Relaxed structures from a DFT study of interstitial In near the interface of amorphous Al2O3 on amorphous InGaZn4O7

They can include metastable forms and reference structures, such as a clean host or a free molecule. Learned potentials proposed many of the starting structures, and made any amorphous part.

A periodic cell (Al52Ga11In12O155Zn44, charge +2, net moment 1 μB), relaxed in r2SCAN:
274
Lattice="11 0 0 0 11 0 0 0 25.5228" pbc="T T T"
Al 3.614 1.328 0.042
O 8.393 7.631 0.048
Zn 3.576 4.356 0.055
Zn 9.368 10.793 0.122
Zn 0.666 1.405 0.162
O 5.556 3.947 0.157
Zn 2.251 6.862 0.298
Zn 4.867 8.358 0.279
Al 10.635 4.521 0.36
Ga 6.572 0.507 0.539
O 7.439 9.901 0.534
In 7.443 5.718 0.638
In 10.384 7.839 0.749
O 3.088 8.76 0.786
O 10.162 1.129 1.393
Zn 8.556 2.352 1.411
O 3.001 5.562 1.433
O 5.945 7.213 1.427
O 3.957 1.852 1.691
O 6.841 1.39 2.108
O 7.724 3.98 2.077
O 10.86 4.336 2.139
In 7.674 8.402 2.115
O 0.922 7.468 2.22
In 5.654 3.214 2.315
O 9.731 9.194 2.342
O 8.729 6.558 2.406
Zn 4.409 6.504 2.457
Zn 1.395 5.593 2.64
Zn 2.355 8.848 2.7
Zn 10.766 10.832 2.768
O 1.696 10.654 2.983
Ga 3.072 0.911 3.057
Zn 0.426 2.818 3.324
O 4.863 4.884 3.368
In 8.952 4.806 3.635
O 7.038 9.669 3.597
Zn 10.479 7.747 3.716
O 3.817 7.918 3.665
O 2.216 2.393 3.828
O 4.447 10.971 3.824
Zn 6.305 0.709 3.9
O 5.503 2.535 4.411
O 1.981 5.417 4.493
Zn 5.289 8.998 4.462
O 10.187 0.082 4.654
O 10.178 3.279 4.735
Ga 8.545 10.084 4.692
In 3.45 3.812 4.771
Zn 5.73 5.801 4.871
O 0.956 8.361 4.92
O 10.008 6.165 4.991
Zn 2.624 7.272 5.129
O 7.565 5.052 5.267
O 9.104 8.474 5.309
Zn 0.929 10.299 5.342
O 7.628 0.474 5.455
O 6.393 7.453 5.547
Zn 4.276 0.525 5.717
In 0.395 4.779 5.812
Zn 9.435 1.638 5.902
Ga 8.152 6.851 5.871
O 4.689 4.704 6.137
O 2.427 0.236 6.163
In 6.455 3.275 6.232
O 5.094 9.789 6.216
O 1.906 3.567 6.674
In 10.749 7.917 6.697
O 3.29 7.754 6.866
O 5.356 1.501 7.045
Zn 6.586 10.871 7.028
Zn 1.57 1.646 7.072
O 8.199 2.498 7.168
Zn 5.396 8.189 7.28
O 0.713 9.585 7.394
Zn 2.825 9.615 7.421
O 10.713 1.503 7.529
O 0.619 6.137 7.469
O 8.883 7.129 7.625
Zn 4.679 5.128 8.024
Zn 2.391 6.793 8.248
O 6.226 4.023 8.273
O 6.76 9.592 8.448
Zn 9.731 2.896 8.535
Ga 1.994 3.847 8.549
O 5.622 6.763 8.546
Zn 4.244 1.209 8.614
Zn 0.044 10.896 8.655
Zn 7.023 2.351 8.822
O 2.566 2.126 8.917
O 3.854 10.317 8.92
Zn 7.233 5.583 8.998
Zn 10.274 5.735 8.978
O 3.122 5.137 9.17
In 8.373 8.537 9.243
O 8.802 4.519 9.318
O 0.397 3.993 9.419
O 9.534 10.191 9.702
O 2.316 7.781 9.834
O 5.715 1.39 9.948
O 8.604 2.073 10.076
Zn 5.697 10.24 10.102
O 10.406 7.193 10.241
O 1.165 10.996 10.258
O 7.526 7.065 10.436
Zn 5.51 7.304 10.404
In 2.842 9.631 10.694
Ga 8.574 0.406 10.845
In 2.145 1.715 11.009
Ga 8.444 3.695 11.117
Ga 1.056 7.296 11.053
O 6.615 3.934 11.312
Zn 3.46 5.123 11.254
O 4.757 8.857 11.253
O 7.219 10.323 11.321
Ga 5.425 2.495 11.387
Zn 0.426 4.407 11.388
Zn 10.799 10.027 11.438
O 3.721 3.204 11.544
O 3.495 0.33 11.808
O 9.622 4.958 11.831
Zn 8.976 6.951 11.764
O 4.939 6.154 11.943
O 1.69 5.799 12.037
O 1.191 8.834 12.054
O 9.769 0.443 12.224
O 0.724 2.678 12.181
O 9.402 8.652 12.652
Zn 6.465 5.313 12.765
O 8.438 2.658 12.869
Zn 4.724 7.849 12.987
Zn 7.745 9.582 13.027
O 5.647 1.623 13.109
Ga 10.173 2.013 13.161
Al 4.131 0.539 13.411
O 7.998 6.233 13.601
Zn 0.007 8.583 13.7
Zn 9.662 5.287 13.795
O 2.997 7.534 13.872
Zn 4.29 3.283 14.012
Al 1.991 6.08 14.022
Ga 7.099 2.43 14.104
O 6.33 8.312 14.1
Zn 1.575 2.675 14.155
O 2.695 4.433 14.223
O 0.209 6.663 14.235
O 3.205 1.668 14.291
O 6.164 4.076 14.315
O 4.218 9.981 14.315
O 0.203 1.254 14.432
O 10.482 3.714 14.391
O 7.191 10.629 14.596
O 1.224 9.622 14.846
Al 2.848 8.926 14.929
Al 7.56 7.305 14.964
Al 5.77 9.746 15.237
Al 0.354 10.997 15.562
O 7.779 1.885 15.752
O 9.024 7.819 15.844
Al 8.112 0.178 15.96
Al 5.869 4.763 16.041
O 4.332 5.693 15.996
O 1.82 6.021 16.003
O 9.696 10.42 15.954
O 4.566 3.247 16.137
Al 10.721 3.757 16.107
Al 2.95 4.425 16.134
Al 0.17 6.7 16.062
O 6.83 6.35 16.235
O 1.463 3.258 16.259
O 5.293 0.149 16.541
O 10.074 5.406 16.581
O 3.177 8.42 16.579
O 6.331 8.884 16.691
O 7.354 4.133 16.983
Al 9.712 8.962 16.961
O 0.878 0.52 17.081
Al 4.802 1.777 17.073
O 0.308 8.186 17.072
O 9.822 2.842 17.247
Al 3.464 6.495 17.372
Al 1.58 1.996 17.524
Al 7.926 2.516 17.516
Al 8.489 5.381 17.502
O 7.705 0.007 17.712
Al 6.384 7.448 17.785
Al 1.906 8.655 17.802
O 3.255 1.541 17.931
O 3.05 4.717 17.927
Al 6.043 10.229 17.949
O 6.128 2.3 18.199
O 4.978 6.559 18.422
O 7.733 6.59 18.574
O 2.388 7.199 18.615
O 9.455 9.429 18.669
O 2.188 10.024 18.839
O 1.059 2.926 18.938
O 8.748 1.889 19.107
Al 10.153 3.07 19.091
O 9.135 4.574 19.079
O 5.959 8.817 19.077
Al 8.897 0.128 19.212
Al 3.288 0.344 19.231
O 5.04 0.102 19.317
Al 2.466 4.165 19.464
Al 5.711 3.067 19.708
Al 5.14 5.901 20.044
O 3.911 3.089 20.115
O 6.41 4.666 20.055
O 1.097 5.286 20.063
Al 8.137 5.611 20.124
Al 9.975 8.494 20.053
O 0.694 8.392 20.169
O 10.665 0.228 20.294
Al 1.983 6.949 20.314
Al 1.175 10.122 20.406
O 9.282 6.997 20.466
Al 4.986 8.626 20.543
O 3.525 5.576 20.644
O 7.724 10.779 20.55
Al 6.056 0.296 20.81
O 2.436 0.405 20.798
O 10.474 3.025 20.953
O 3.258 8.339 20.974
O 5.883 2.022 21.15
O 5.783 7.128 21.172
Al 0.522 4.355 21.408
Al 10.71 1.426 21.662
O 9.532 9.187 21.671
O 5.28 9.946 21.677
Al 4.243 2.603 21.839
O 8.313 5.547 22.031
O 2.132 3.767 22.057
O 1.781 6.638 22.144
Al 8.955 7.271 22.174
Al 8.366 10.459 22.201
O 0.992 9.99 22.385
O 9.203 1.092 22.541
Al 3.238 5.345 22.497
Al 2.339 0.297 22.582
Al 2.887 8.087 22.733
O 3.949 1.128 22.8
O 4.659 4.075 22.806
O 1.041 1.58 22.944
O 7.551 8.038 22.892
O 6.829 0.254 23.035
O 10.745 4.81 22.96
Al 5.922 7.213 23.02
O 4.15 6.875 23.197
Al 8.923 4.568 23.329
O 10.349 7.441 23.294
Al 10.627 9.22 23.279
O 7.5 3.376 23.371
Al 5.045 10.549 23.389
Al 7.826 1.665 23.486
O 3.255 9.812 23.521
Al 0.752 6.322 23.642
Al 1.639 3.264 23.756
O 8.989 9.902 23.92
Al 6.001 4.237 23.95
O 2.251 5.108 24.108
O 6.497 5.9 24.14
O 1.812 7.883 24.225
O 5.756 8.86 24.206
Al 7.61 8.844 24.508
O 3.005 2.722 24.764
Al 2.073 9.552 25.017
O 5.032 0.369 25.102
O 0.398 3.173 25.081
O 9.031 4.669 25.125
O 0.183 9.558 25.112
O 8.014 1.431 25.225
O 2.181 0.288 25.49
O 0.288 6.106 25.451

A periodic cell (Al52Ga11In12O155Zn44, charge +1), relaxed in r2SCAN:
274
Lattice="11 0 0 0 11 0 0 0 25.5228" pbc="T T T"
Al 3.563 1.311 0.049
O 8.428 7.642 0.046
Zn 3.571 4.348 0.062
O 5.569 3.989 0.173
Zn 0.402 1.33 0.258
Zn 2.275 6.885 0.326
Zn 4.909 8.421 0.271
Al 10.684 4.542 0.415
Ga 6.571 0.511 0.53
O 7.394 9.889 0.512
In 7.472 5.724 0.654
In 10.407 7.862 0.766
O 3.124 8.8 0.78
O 3.017 5.572 1.446
O 5.946 7.242 1.415
Zn 8.561 2.333 1.492
O 3.909 1.896 1.688
O 6.799 1.394 2.113
O 10.316 1.812 2.105
O 7.704 4.007 2.108
In 7.679 8.434 2.09
O 10.854 4.555 2.212
O 0.971 7.543 2.232
In 5.659 3.24 2.299
Zn 4.424 6.54 2.445
O 8.657 6.575 2.409
O 9.733 9.165 2.457
Zn 10.624 10.938 2.554
Zn 1.425 5.658 2.666
Zn 2.4 8.936 2.654
O 1.64 10.711 3.02
Ga 3.034 0.988 3.062
Zn 0.367 2.83 3.324
O 4.867 4.918 3.363
In 8.993 4.847 3.618
O 7.043 9.684 3.592
Zn 10.544 7.811 3.741
O 3.83 7.968 3.652
O 4.392 0.019 3.833
Zn 6.266 0.727 3.898
O 2.199 2.455 3.882
O 5.496 2.575 4.401
Zn 5.337 8.992 4.449
O 2.017 5.494 4.524
O 10.19 0.122 4.619
Ga 8.573 10.124 4.655
O 10.206 3.386 4.838
In 3.462 3.858 4.762
Zn 5.775 5.798 4.85
O 10.014 6.268 4.98
O 0.978 8.434 4.979
Zn 1.01 10.405 5.024
Zn 2.655 7.343 5.131
O 7.603 5.067 5.272
O 7.626 0.518 5.409
O 6.406 7.455 5.535
O 9.075 8.571 5.451
Zn 4.232 0.488 5.738
In 0.416 4.856 5.805
Zn 9.454 1.663 5.867
Ga 8.178 6.885 5.864
O 4.707 4.726 6.132
O 2.366 0.202 6.171
In 6.464 3.282 6.212
O 5.144 9.804 6.186
O 1.902 3.591 6.674
In 10.753 8.001 6.715
O 3.311 7.777 6.885
O 5.333 1.512 7.021
Zn 1.549 1.669 7.027
Zn 6.615 10.906 6.989
O 8.194 2.481 7.164
Zn 5.377 8.217 7.265
O 10.71 1.506 7.536
O 0.622 6.186 7.463
Zn 2.732 9.613 7.461
O 8.871 7.096 7.655
O 0.758 9.465 7.674
Zn 4.704 5.16 8.013
O 6.257 4.057 8.251
Zn 2.382 6.823 8.258
O 6.774 9.655 8.444
Zn 9.727 2.905 8.518
Ga 2.011 3.849 8.54
O 5.651 6.796 8.532
Zn 4.242 1.206 8.595
Zn 0.048 10.928 8.678
Zn 7.023 2.375 8.813
O 2.566 2.124 8.906
Zn 7.286 5.633 8.928
O 3.855 10.316 8.908
Zn 10.29 5.757 8.966
O 3.142 5.141 9.151
In 8.369 8.566 9.208
O 8.82 4.53 9.31
O 0.414 4.012 9.409
O 9.526 10.206 9.721
O 5.714 1.413 9.931
O 2.42 7.723 9.904
O 8.607 2.088 10.073
Zn 5.707 10.264 10.097
O 1.175 0.013 10.288
O 10.451 7.184 10.259
O 7.551 7.096 10.423
Zn 5.529 7.319 10.393
In 2.854 9.636 10.688
Ga 8.574 0.426 10.854
In 2.166 1.726 11.006
Ga 8.451 3.711 11.102
Ga 1.094 7.291 11.07
Zn 3.477 5.142 11.228
O 4.783 8.875 11.25
O 6.624 3.938 11.314
Ga 5.433 2.502 11.381
Zn 0.434 4.413 11.374
Zn 10.8 10.026 11.435
O 7.201 10.38 11.351
O 3.732 3.217 11.532
Zn 9 6.965 11.745
O 3.524 0.338 11.797
O 9.631 4.963 11.826
O 4.957 6.166 11.931
O 1.709 5.786 12.051
O 1.205 8.842 12.051
O 9.779 0.453 12.225
O 0.738 2.688 12.175
O 9.413 8.665 12.648
Zn 6.478 5.321 12.759
O 8.454 2.67 12.867
Zn 4.738 7.861 12.975
Zn 7.753 9.59 13.021
O 5.657 1.637 13.109
Ga 10.188 2.023 13.155
Al 4.149 0.539 13.404
O 8.012 6.243 13.591
Zn 0.02 8.589 13.695
Zn 9.674 5.293 13.787
O 3.014 7.534 13.868
Zn 4.31 3.279 14.015
Al 2.009 6.075 14.016
Ga 7.117 2.438 14.101
Zn 1.591 2.68 14.144
O 6.346 8.322 14.091
O 2.718 4.428 14.22
O 0.223 6.67 14.226
O 3.215 1.665 14.279
O 6.182 4.084 14.311
O 4.232 9.984 14.315
O 0.216 1.261 14.428
O 10.502 3.725 14.386
O 7.206 10.639 14.595
O 1.242 9.627 14.838
Al 2.863 8.924 14.929
Al 7.572 7.312 14.956
Al 5.788 9.754 15.236
Al 0.369 0 15.554
O 7.799 1.891 15.748
O 9.04 7.82 15.835
O 9.713 10.419 15.943
Al 8.13 0.183 15.958
Al 5.888 4.769 16.035
O 4.343 5.689 15.991
O 1.83 6.013 15.989
O 4.588 3.243 16.131
Al 10.745 3.759 16.103
Al 2.966 4.423 16.129
Al 0.187 6.702 16.052
O 1.484 3.251 16.25
O 6.826 6.361 16.215
O 5.316 0.152 16.539
O 10.098 5.408 16.577
O 3.188 8.414 16.578
O 6.355 8.889 16.683
O 7.38 4.14 16.97
Al 9.728 8.963 16.954
O 0.894 0.52 17.072
Al 4.826 1.778 17.077
O 0.325 8.186 17.063
O 9.842 2.847 17.24
Al 3.487 6.487 17.375
Al 1.604 1.99 17.518
Al 7.948 2.521 17.515
Al 8.526 5.368 17.51
O 7.728 0.011 17.709
Al 6.406 7.446 17.775
Al 1.92 8.646 17.809
O 3.276 1.53 17.923
O 3.066 4.711 17.919
Al 6.069 10.233 17.951
O 6.152 2.309 18.195
O 5.002 6.554 18.414
O 7.754 6.581 18.556
O 2.4 7.183 18.609
O 9.474 9.429 18.659
O 2.207 10.021 18.834
O 1.084 2.921 18.925
O 8.77 1.893 19.099
Al 10.184 3.067 19.093
O 9.16 4.569 19.074
O 5.984 8.813 19.066
Al 8.925 0.132 19.219
Al 3.309 0.34 19.233
O 5.065 0.105 19.314
Al 2.497 4.161 19.464
Al 5.734 3.063 19.715
O 6.44 4.662 20.044
Al 5.171 5.899 20.04
Al 9.994 8.49 20.044
O 3.934 3.078 20.101
O 1.123 5.265 20.071
Al 8.161 5.602 20.125
O 0.716 8.386 20.152
O 10.67 0.232 20.282
Al 2.011 6.933 20.315
O 9.288 6.998 20.442
Al 1.185 10.123 20.407
Al 5.025 8.62 20.541
O 7.742 10.783 20.547
O 3.556 5.559 20.625
Al 6.075 0.303 20.823
O 2.446 0.406 20.787
O 10.506 3.019 20.942
O 3.297 8.319 20.959
O 5.902 2.028 21.152
O 5.834 7.123 21.154
Al 0.572 4.326 21.429
Al 10.722 1.424 21.668
O 9.55 9.182 21.651
O 5.308 9.941 21.669
Al 4.239 2.612 21.844
O 8.376 5.524 22.024
O 2.192 3.74 22.064
O 1.825 6.614 22.132
Al 8.988 7.254 22.161
Al 8.389 10.46 22.201
O 0.997 10 22.358
O 9.208 1.101 22.539
Al 3.278 5.323 22.499
Al 2.346 0.303 22.579
Al 2.95 8.059 22.724
O 3.97 1.111 22.766
O 4.709 4.079 22.792
O 1.056 1.596 22.918
O 7.591 8.016 22.893
O 6.843 0.261 23.037
O 10.799 4.758 22.988
Al 5.967 7.202 23.017
O 4.207 6.84 23.159
O 10.405 7.403 23.234
Al 10.653 9.186 23.259
O 7.531 3.389 23.375
Al 8.966 4.567 23.358
Al 5.051 10.556 23.386
Al 7.836 1.675 23.503
O 3.27 9.809 23.494
Al 0.812 6.31 23.655
Al 1.656 3.237 23.796
O 9.008 9.887 23.892
Al 6.029 4.24 23.963
O 2.286 5.092 24.105
O 6.55 5.897 24.142
O 1.927 7.832 24.212
O 5.773 8.85 24.166
Al 7.635 8.849 24.504
O 3.093 2.718 24.708
O 0.249 9.39 25.029
Al 2.093 9.552 24.99
O 5.005 0.354 25.114
O 0.503 3.183 25.198
O 9.081 4.676 25.15
O 7.965 1.492 25.253
O 2.131 0.291 25.477
O 0.327 6.129 25.455
Zn 9.515 10.904 25.506

A periodic cell (Al52Ga11In12O155Zn44, net moment 1 μB), relaxed in r2SCAN:
274
Lattice="11 0 0 0 11 0 0 0 25.5228" pbc="T T T"
Al 3.555 1.307 0.032
O 8.421 7.635 0.03
Zn 3.563 4.35 0.057
Zn 0.378 1.325 0.246
O 5.56 3.983 0.157
Zn 4.909 8.423 0.278
Al 10.681 4.535 0.412
Zn 2.243 6.916 0.377
Ga 6.558 0.504 0.533
O 7.374 9.877 0.509
In 7.467 5.716 0.65
In 10.391 7.848 0.773
O 3.125 8.821 0.776
O 3.016 5.571 1.438
O 5.944 7.236 1.408
Zn 8.552 2.325 1.493
O 3.902 1.887 1.668
O 6.79 1.39 2.109
O 10.305 1.822 2.114
O 7.694 4.006 2.095
In 7.675 8.429 2.096
O 10.854 4.555 2.204
O 0.991 7.535 2.213
In 5.648 3.24 2.3
Zn 4.423 6.536 2.449
O 8.668 6.57 2.381
O 9.739 9.153 2.459
Zn 10.61 10.942 2.541
Zn 1.43 5.64 2.677
Zn 2.409 8.945 2.661
O 1.635 10.717 2.996
Ga 3.032 0.993 3.056
Zn 0.361 2.833 3.33
O 4.861 4.916 3.366
In 8.986 4.846 3.612
O 3.832 7.973 3.65
O 7.054 9.688 3.596
Zn 10.566 7.809 3.737
O 4.389 0.017 3.824
Zn 6.268 0.73 3.902
O 2.194 2.453 3.877
O 5.495 2.572 4.4
O 2.014 5.5 4.533
Zn 5.338 8.998 4.451
O 10.191 0.126 4.61
Ga 8.577 10.129 4.671
O 10.192 3.39 4.836
In 3.455 3.855 4.779
Zn 5.772 5.804 4.85
O 10.006 6.287 4.965
O 0.986 8.451 4.975
Zn 1.017 10.424 4.997
Zn 2.659 7.342 5.135
O 7.6 5.071 5.266
O 7.628 0.53 5.41
O 6.409 7.464 5.532
O 9.068 8.595 5.509
Zn 4.233 0.506 5.729
In 0.406 4.859 5.814
Zn 9.455 1.674 5.863
Ga 8.184 6.888 5.864
O 4.715 4.733 6.137
O 2.366 0.199 6.167
In 6.471 3.291 6.21
O 5.14 9.817 6.189
O 1.914 3.591 6.676
In 10.767 8.018 6.721
O 3.322 7.779 6.887
O 5.336 1.524 7.021
Zn 1.549 1.674 7.019
Zn 6.616 10.918 6.99
O 8.202 2.487 7.17
Zn 5.381 8.218 7.256
O 10.714 1.499 7.54
O 0.63 6.2 7.469
Zn 2.752 9.621 7.451
O 8.853 7.059 7.668
O 0.789 9.438 7.73
Zn 4.713 5.167 8.017
O 6.271 4.069 8.256
Zn 2.387 6.835 8.267
Zn 9.734 2.912 8.514
Ga 2.018 3.855 8.539
O 5.657 6.807 8.534
O 6.777 9.671 8.45
Zn 4.245 1.214 8.59
Zn 0.056 10.925 8.68
Zn 7.029 2.381 8.812
O 2.577 2.135 8.928
Zn 7.314 5.657 8.891
O 3.865 10.324 8.914
Zn 10.301 5.759 8.958
O 3.152 5.14 9.163
In 8.375 8.568 9.182
O 8.828 4.535 9.323
O 0.424 4.013 9.418
O 9.531 10.204 9.736
O 5.715 1.423 9.933
O 2.456 7.709 9.931
O 8.616 2.091 10.079
Zn 5.715 10.271 10.097
O 1.18 0.017 10.299
O 10.471 7.174 10.27
O 7.559 7.113 10.426
Zn 5.54 7.328 10.394
In 2.86 9.643 10.683
Ga 8.58 0.43 10.859
In 2.17 1.734 11.011
Ga 8.458 3.72 11.096
Ga 1.111 7.287 11.078
Zn 3.487 5.15 11.216
O 6.633 3.935 11.33
O 4.792 8.884 11.257
Ga 5.444 2.501 11.387
Zn 0.44 4.418 11.373
Zn 10.804 10.023 11.429
O 7.192 10.414 11.373
O 3.75 3.228 11.592
Zn 9.012 6.969 11.733
O 3.523 0.343 11.808
O 9.637 4.965 11.837
O 4.964 6.171 11.935
O 1.718 5.785 12.071
O 1.208 8.841 12.058
O 9.785 0.448 12.235
O 0.743 2.692 12.19
O 9.411 8.659 12.664
Zn 6.487 5.327 12.755
O 8.46 2.673 12.877
Zn 4.736 7.864 12.97
Zn 7.754 9.591 13.018
O 5.662 1.633 13.12
Ga 10.191 2.022 13.155
Al 4.149 0.545 13.412
O 8.014 6.242 13.602
Zn 0.025 8.591 13.694
Zn 9.677 5.299 13.789
O 3.018 7.537 13.879
Zn 4.3 3.291 13.966
Al 2.012 6.077 14.015
Ga 7.118 2.442 14.102
Zn 1.592 2.682 14.148
O 6.341 8.319 14.097
O 2.715 4.432 14.235
O 0.232 6.674 14.243
O 3.218 1.669 14.294
O 6.177 4.085 14.309
O 4.231 9.988 14.321
O 0.21 1.271 14.444
O 10.508 3.736 14.394
O 7.208 10.629 14.602
O 1.243 9.632 14.843
Al 2.863 8.93 14.932
Al 7.57 7.313 14.958
Al 5.787 9.75 15.236
Al 0.369 0.003 15.559
O 7.796 1.888 15.753
O 9.026 7.826 15.848
O 9.715 10.422 15.95
Al 8.129 0.181 15.961
Al 5.886 4.764 16.029
O 4.348 5.69 15.994
O 1.843 6.018 16.009
O 4.588 3.244 16.13
Al 10.748 3.763 16.108
Al 2.979 4.412 16.131
Al 0.2 6.7 16.064
O 6.835 6.355 16.223
O 1.485 3.253 16.258
O 5.314 0.152 16.541
O 10.1 5.414 16.587
O 3.186 8.421 16.582
O 6.338 8.884 16.687
O 7.378 4.137 16.966
Al 9.727 8.965 16.957
O 0.895 0.518 17.079
Al 4.824 1.779 17.072
O 0.325 8.19 17.066
O 9.843 2.847 17.24
Al 3.474 6.484 17.369
Al 1.604 1.99 17.523
Al 7.947 2.523 17.513
Al 8.512 5.378 17.5
O 7.725 -0.001 17.709
Al 6.397 7.446 17.776
Al 1.92 8.65 17.813
O 3.277 1.528 17.923
O 3.07 4.705 17.923
Al 6.063 10.232 17.953
O 6.151 2.305 18.192
O 4.991 6.559 18.414
O 7.743 6.58 18.562
O 2.392 7.182 18.607
O 9.476 9.428 18.662
O 2.207 10.023 18.839
O 1.082 2.919 18.929
O 8.767 1.889 19.093
Al 10.179 3.068 19.09
O 9.151 4.567 19.067
O 5.983 8.813 19.067
Al 8.921 0.128 19.218
Al 3.309 0.342 19.24
O 5.064 0.104 19.32
Al 2.499 4.16 19.471
Al 5.731 3.054 19.712
O 6.434 4.655 20.038
Al 5.166 5.892 20.034
Al 9.994 8.488 20.045
O 3.932 3.065 20.097
O 1.116 5.265 20.067
Al 8.157 5.599 20.123
O 0.716 8.387 20.152
O 10.666 0.233 20.28
Al 2.007 6.932 20.314
O 9.29 6.995 20.437
Al 1.182 10.125 20.412
Al 5.022 8.611 20.538
O 7.741 10.778 20.545
O 3.551 5.547 20.616
Al 6.075 0.296 20.834
O 2.442 0.404 20.792
O 10.495 3.019 20.936
O 3.296 8.307 20.955
O 5.834 7.114 21.146
O 5.901 2.023 21.15
Al 0.567 4.323 21.423
O 9.549 9.178 21.648
Al 10.714 1.424 21.666
O 5.302 9.929 21.666
Al 4.233 2.603 21.842
O 2.19 3.732 22.045
O 8.376 5.52 22.015
O 1.825 6.609 22.127
Al 8.989 7.248 22.157
Al 8.387 10.454 22.2
O 0.987 10.002 22.361
O 9.199 1.098 22.534
Al 3.275 5.313 22.493
Al 2.337 0.301 22.588
Al 2.955 8.044 22.725
O 3.967 1.102 22.76
O 4.708 4.072 22.779
O 1.049 1.601 22.906
O 7.589 8.014 22.882
O 6.834 0.255 23.018
O 10.796 4.751 22.98
Al 5.968 7.194 23.011
O 4.21 6.824 23.145
O 10.41 7.395 23.222
Al 10.649 9.178 23.263
O 7.527 3.386 23.359
Al 8.963 4.562 23.352
Al 5.043 10.541 23.383
Al 7.823 1.671 23.497
O 3.267 9.794 23.479
Al 0.82 6.304 23.659
Al 1.652 3.237 23.789
O 9.001 9.882 23.888
Al 6.024 4.235 23.956
O 2.278 5.078 24.087
O 6.555 5.889 24.125
O 1.942 7.812 24.215
O 5.766 8.838 24.157
Al 7.628 8.844 24.502
O 3.095 2.718 24.69
O 0.251 9.359 25.021
Al 2.087 9.543 24.98
O 4.997 0.342 25.104
O 9.079 4.668 25.14
O 7.933 1.493 25.243
O 0.503 3.18 25.191
O 2.122 0.293 25.421
O 0.32 6.123 25.447
Zn 9.515 10.914 25.494
